Computed values

intralayer C interstitial in free-standing monolayer 2H-WS2 / rev-vdW-DF2 (remark: the same atoms are lower as another defect; not checked against measurements) / binding energy of the free neutral atom to the sheet (positive if bound): 3.04 eV
free-standing 2H-MoTe2 monolayer with an adsorbed Si atom / HSE06 (remark: the same atoms are lower as another defect; not checked against measurements) / binding energy of the free neutral atom to the sheet (positive if bound): 1.12 eV
Mo adatom defect in free-standing monolayer h-BN / rev-vdW-DF2 (remark: not checked against measurements) / binding energy of the free neutral atom to the sheet (positive if bound): 0.26 eV
copper adatom on a single layer of InSe in vacuum, with no substrate / rev-vdW-DF2 (remark: the same atoms are lower as another defect; not checked against measurements) / binding energy of the free neutral atom to the sheet (positive if bound): 1.58 eV
intralayer Co interstitial in free-standing monolayer 2H-MoSe2 / rev-vdW-DF2 (remark: the same atoms are lower as another defect; not checked against measurements) / binding energy of the free neutral atom to the sheet (positive if bound): 2.16 eV
intralayer S_i in freestanding 1L-MoS2 (2H, biaxial strain ε = +2%) / r2SCAN+rVV10 (remark: the same atoms are lower as another defect; not checked against measurements) / binding energy of the free neutral atom to the sheet (positive if bound): -2.25 eV
intralayer Se_i in freestanding 1L-WSe2 (2H, biaxial strain ε = +4%) / rev-vdW-DF2 (remark: the same atoms are lower as another defect; not checked against measurements) / binding energy of the free neutral atom to the sheet (positive if bound): -1.16 eV